Computed values

compound; symmetry; system; theory; result
TiMo3S5Se3; Cm; -; rev-vdW-DF2; electronic DOS in a window of about ±0.4 eV centered on the Fermi energy 0.327 states/eV per atom
BaSrPt2Ga2; P-3m1; K replacing Ba, on 1 of 4 sublattice sites; DFT-PBEsol; electronic DOS in a window of about ±0.4 eV centered on the Fermi energy 0.599 states/eV per atom
Ca2Rh3NiGa4; P-4m2; neutral Rh-on-Ga antisite (site 3 of 3), 30-atom cell; GAM; electronic DOS in a window of about ±0.4 eV centered on the Fermi energy 0.505 states/eV per atom
AuIn3SnSb; Pmm2; Ga substituting for Sn, 1 in 4; r2SCAN+D3(BJ); electronic DOS in a window of about ±0.4 eV centered on the Fermi energy 0.423 states/eV per atom
Nb3S4; P6_3/m; Ta replacing Nb, on 1 of 12 sublattice sites; rev-vdW-DF2; electronic DOS in a window of about ±0.4 eV centered on the Fermi energy 0.440 states/eV per atom
NbS (niobium monosulfide); P3m1; Pd replacing Nb, on 1 of 18 sublattice sites; DFT-r2SCAN; electronic DOS in a window of about ±0.4 eV centered on the Fermi energy 0.527 states/eV per atom
Mg3GaSn4; Pmmm; -; SCAN+rVV10; electronic DOS in a window of about ±0.4 eV centered on the Fermi energy 0.414 states/eV per atom
Nb3AlC2N2; P3m1; neutral N on the C site (site 1 of 2), cell size N_atoms = 32; OFR2; electronic DOS in a window of about ±0.4 eV centered on the Fermi energy 0.426 states/eV per atom
Sc5RhPd4; P4/mmm; neutral Sc-on-Pd antisite (14-fold site), 40-atom cell; BEEF-vdW; electronic DOS in a window of about ±0.4 eV centered on the Fermi energy 0.802 states/eV per atom
Cu2In3; P-3m1; -; DFT-HSE06; electronic DOS in a window of about ±0.4 eV centered on the Fermi energy 0.293 states/eV per atom
Ti2W7; P-3m1; vanadium replacing W (next to 4 Ti and 10 W), on 1 of 28 sublattice sites; DFT-r2SCAN; electronic DOS in a window of about ±0.4 eV centered on the Fermi energy 0.723 states/eV per atom
Nb2O2F3; C2/c; -; r2SCAN+D3(BJ); electronic DOS in a window of about ±0.4 eV centered on the Fermi energy 0.380 states/eV per atom
SrCuO2; Cmmm; -; HSE12s+SOC; electronic DOS in a window of about ±0.4 eV centered on the Fermi energy 0.148 states/eV per atom
Fe5Co7Pt2; C2/m; -; DFT-r2SCAN; "electronic DOS in a window of about ±0.4 eV centered on the Fermi energy 0.579 states/eV per atom; near-E_F spin polarization -54.68 %; largest atomic spin magnetic moment 3.086 μ_B"
YCuIn5; P4/mmm; -; HSEsol; electronic DOS in a window of about ±0.4 eV centered on the Fermi energy 0.360 states/eV per atom
WMo5Ir4Pt2; Pmm2; neutral Mo vacancy (site 1 of 5), cell size N_atoms = 48; DFT-PBEsol; electronic DOS in a window of about ±0.4 eV centered on the Fermi energy 0.708 states/eV per atom